Simulation summary

With GFN1-xTB (tight binding), we obtain for W4GaSe8 in F-43m a lowest q = 0 optical phonon frequency ν_opt (minus sign if imaginary) of -44.58 cm⁻¹.
Calculations on CoF2 (cobaltous fluoride) in P42/mnm ((001) biaxial strain, ε = +1.6%) with LDA yield a lowest q = 0 optical phonon frequency ν_opt (minus sign if imaginary) of 31.88 cm⁻¹.
Calculations on 1T-platinum(IV) selenide in P-3m1 with r2SCAN+D3(BJ) yield a lowest q = 0 optical phonon frequency ν_opt (minus sign if imaginary) of 176.2 cm⁻¹.
With r2SCAN, we obtain for a sheet of MnBr2 a lowest q = 0 optical phonon frequency ν_opt (minus sign if imaginary) of 85.60 cm⁻¹.